DFT results

At the GGA-PBEsol level, NbVF6 (space group I4/mmm) (+2% biaxial strain in the (110) plane, other dimensions held) shows a net magnetic moment of 0.0 μB/atom. According to PET-OMAD-S+D3(BJ) (machine-learned potential), trigonal Mo3S2Te4 (space group P3m1) (at p = 1.5 GPa) has a volume of 21 Å³/atom. According to MS1, NiAs-type ScTe (space group P63/mmc) (-2.4% uniaxial strain along [11-20], other dimensions held) has a density of states within about 0.2 eV of the Fermi level of 0.716 states/eV per atom, an energy relative to the unstrained cell of 5.027 meV/atom and a uniaxial stress, positive in tension of -2.201 GPa. At the r2SCAN+D3(BJ)-ATM level, orthorhombic TaCu5 (space group Cmmm) shows a computed band gap of 0.0 eV. According to PET-OMAD-S (machine-learned potential), trigonal Ga2InPAs2 (space group P3m1) (ε_biax = +3% in the (0001) plane) has a volume of 25 Å³/atom. At the mTASK level, N2O (space group Pnma) (+2.25% shear strain between [001] and [100]) shows a computed band gap of 7.7 eV. According to PBEsol+D3(BJ), hexagonal La2O3 (space group P-3m1) (+1.5% shear strain between [1-100] and [0001]) (remark: doubtful) has a mean electron effective mass of 1.25 m_e. According to r²SCAN, CoNi7 (space group I4/mmm) has a net magnetic moment of 0.9 μB/atom. According to GGA-PBEsol, cubic PuRh3 (space group Pm-3m) has a density of states within about 0.2 eV of the Fermi level of 4.271 states/eV per atom and a mean Fermi velocity of 1.009 10⁵ m/s. According to HSE, triclinic Cu2HPTe4 (space group P1) (remark: doubtful) has a computed band gap of 0.3 eV. At the MACE-MPA-0 (machine-learned potential) level, triclinic Co3RuNi4Si4 (space group P-1) shows a volume of 11 Å³/atom. At the r2SCAN+D3(BJ) level, HfMoVS6 (space group P312) (remark: doubtful) shows a density of states within about 0.2 eV of the Fermi level of 0.515 states/eV per atom.